DFT results

rock-salt MgS (space group Fm-3m) was studied in Boltzmann equation in r2SCAN, where its share of the lattice thermal conductivity that is tunnelling between modes at 300 K by the Boltzmann equation in r2SCAN equals 1.19 %, its ratio of the best direction's lattice thermal conductivity to the worst's at 300 K by the Boltzmann equation in r2SCAN equals 1.00, its lattice thermal conductivity in its worst direction at 300 K by the Boltzmann equation in r2SCAN equals 17.02 W/(m K), its mean width of the phonons, as a share of their frequency, at 300 K by the Boltzmann equation in r2SCAN equals 1.33 % and its mean lattice thermal conductivity at 300 K by the Boltzmann equation in r2SCAN equals 17.02 W/(m K).
Ba4SiP4 (space group P-43n) was studied in Boltzmann equation in r2SCAN+rVV10, where its share of the lattice thermal conductivity that is tunnelling between modes at 300 K by the Boltzmann equation in r2SCAN equals 12.76 %, its ratio of the best direction's lattice thermal conductivity to the worst's at 300 K by the Boltzmann equation in r2SCAN equals 1.00, its lattice thermal conductivity in its worst direction at 300 K by the Boltzmann equation in r2SCAN equals 2.42 W/(m K), its mean width of the phonons, as a share of their frequency, at 300 K by the Boltzmann equation in r2SCAN equals 2.52 % and its mean lattice thermal conductivity in r2SCAN with dispersion forces at 300 K equals 2.42 W/(m K).